Computed values

Within HSE06, MgTiN2 in R-3m, rhombohedral ((0001) biaxial strain, ε = +1%) is found to have a theoretical E_gap of 1.37 eV.